Compound & Symmetry & Functional & Remark & Result & expt. \\
\hline
cubic Ti$_{3}$Mg & Pm-3m & DFT-r2SCAN & - & largest atom-resolved magnetic moment 0.93 μB; J$_{s}$ 0.00 T; magnitude of the spin polarisation P at the Fermi energy 0.00 %; energy by which FM order is favored over the best competing order -38 meV per magnetic atom & - \\
orthorhombic CoThGe & Pnma & DFT-r2SCAN & - & largest atom-resolved magnetic moment 1.20 μB; J$_{s}$ 0.19 T; magnitude of the spin polarisation P at the Fermi energy 19 %; energy by which FM order is favored over the best competing order 8 meV per magnetic atom & - \\
monoclinic WScO$_{4}$ & P2/c & r2SCAN+U & - & largest atom-resolved magnetic moment 0.40 μB; J$_{s}$ 0.00 T; energy by which FM order is favored over the best competing order -10 meV per magnetic atom & - \\
hexagonal Nb$_{3}$KS$_{6}$ & P-6m2 & DFT-r2SCAN & the magnetic order is undecided & largest atom-resolved magnetic moment 0.46 μB; J$_{s}$ 0.05 T; magnitude of the spin polarisation P at the Fermi energy 34 %; energy by which FM order is favored over the best competing order 0.0 meV per magnetic atom & - \\
orthorhombic Ni$_{7}$UO$_{16}$B$_{4}$ & Pnnm & r2SCAN+U & the magnetic order is undecided & largest atom-resolved magnetic moment 1.69 μB; J$_{s}$ 0.00 T; energy by which FM order is favored over the best competing order -1 meV per magnetic atom & - \\
K2NiF4-type NiLa$_{2}$O$_{4}$ & - & DFT-r2SCAN & - & largest atom-resolved magnetic moment 1.50 μB; J$_{s}$ 0.00 T; energy by which FM order is favored over the best competing order -208 meV per magnetic atom & NiLa2O4 (phase not stated): ordered moment = 1.68 μB (for Ni, neutron diffraction) \\
monoclinic FeY$_{3}$Ge$_{3}$ & C2/m & DFT-r2SCAN & - & largest atom-resolved magnetic moment 2.59 μB; J$_{s}$ 0.00 T; magnitude of the spin polarisation P at the Fermi energy 0.00 %; energy by which FM order is favored over the best competing order -90 meV per magnetic atom & - \\
tetragonal Al$_{4}$CoGd$_{2}$Ge$_{2}$ & I4/mmm & DFT-r2SCAN & - & largest atom-resolved magnetic moment 7.11 μB; J$_{s}$ 0.00 T; magnitude of the spin polarisation P at the Fermi energy 0.00 %; energy by which FM order is favored over the best competing order -9 meV per magnetic atom & - \\
monoclinic VB$_{2}$O$_{4}$ & C2/c & DFT-HSE06 & - & largest atom-resolved magnetic moment 2.18 μB; J$_{s}$ 0.00 T; energy by which FM order is favored over the best competing order -246 meV per magnetic atom & - \\
tetragonal CrBaN$_{2}$ & P4/nmm & DFT-r2SCAN & the magnetic order is undecided & largest atom-resolved magnetic moment 1.64 μB; J$_{s}$ 0.39 T; magnitude of the spin polarisation P at the Fermi energy 100 %; energy by which FM order is favored over the best competing order -0.2 meV per magnetic atom & - \\
rhombohedral Al$_{3}$Fe$_{14}$Dy$_{2}$ & R-3m & DFT-r2SCAN & 4f moments left out & largest atom-resolved magnetic moment 2.80 μB; J$_{s}$ 1.48 T; magnitude of the spin polarisation P at the Fermi energy 58 %; energy by which FM order is favored over the best competing order 38 meV per magnetic atom & - \\
Sr24FeIr7O48 & P-1 & DFT-r2SCAN & the magnetic order is undecided & largest atom-resolved magnetic moment 2.41 μB; J$_{s}$ 0.00 T; energy by which FM order is favored over the best competing order -13 meV per magnetic atom & - \\